With GGA-PBE, we obtain for WAs in P63mc (remark: doubtful) a Fermi-surface average of v_F of 3.367 10⁵ m/s.

Calculations on TlHg₃ in Pm-3m, cubic with GGA-PBE (remark: doubtful) yield a Fermi-surface average of v_F of 12.23 10⁵ m/s.

With TPSS, we obtain for PdCo₃ in Cmmm, orthorhombic a Fermi-surface average of v_F of 2.792 10⁵ m/s, a DOS spin polarization near E_F of -76.10 % and a maximum spin magnetic moment on a single atom of 1.822 Bohr magnetons.

Calculations on Ni₂NH in P-4m2, tetragonal with r²SCAN yield a Fermi-surface average of v_F of 1.761 10⁵ m/s.

Calculations on AuNiPdSn in P3m1 with GGA-PBE (remark: doubtful) yield a Fermi-surface average of v_F of 4.762 10⁵ m/s.

Calculations on L11 NiCu in R-3m, rhombohedral with GGA-PBEsol yield a Fermi-surface average of v_F of 3.495 10⁵ m/s and a relative total energy (P4/mmm phase taken as zero) of -38.06 meV/atom.

Calculations on dyscrasite (Ag₃Sb) in Pmm2, orthorhombic (biaxial ε_∥ = -2%, (100) plane) with GGA-PBE (remark: doubtful) yield a Fermi-surface average of v_F of 8.917 10⁵ m/s and a strain energy per atom of 4.459 meV/atom.

With GGA-PBEsol, we obtain for CuS in C2/c, monoclinic (remark: doubtful: the k-mesh, or the interpolation on it, may be too coarse) a Fermi-surface average of v_F of 5.713 10⁵ m/s.

With GGA-PBE, we obtain for LiPt in Pm-3m, cubic (remark: doubtful) a Fermi-surface average of v_F of 9.624 10⁵ m/s.

Calculations on AgAuCuSn in P3m1, trigonal with DFT-LDA (remark: doubtful) yield a Fermi-surface average of v_F of 9.592 10⁵ m/s.

With r²SCAN+rVV10, we obtain for AlBNSb in P3m1, trigonal (lattice parameters set to AlBNAs values) (remark: doubtful) a Fermi-surface average of v_F of 9.103 10⁵ m/s.

With r²SCAN+rVV10, we obtain for Te in C2/m, monoclinic a Fermi-surface average of v_F of 5.600 10⁵ m/s.

Calculations on WHfCSi in R3m with GGA-PBEsol yield a Fermi-surface average of v_F of 3.899 10⁵ m/s.

With WC, we obtain for ZrN in P6₃/mmc, hexagonal (biaxial ε_∥ = -0.5%, (0001) plane) (remark: doubtful) a Fermi-surface average of v_F of 4.650 10⁵ m/s.

Calculations on hcp Re with r²SCAN (remark: doubtful) yield a Fermi-surface average of v_F of 5.256 10⁵ m/s.

Calculations on NiInSn in Amm2, orthorhombic with GGA-PBEsol yield a Fermi-surface average of v_F of 6.954 10⁵ m/s.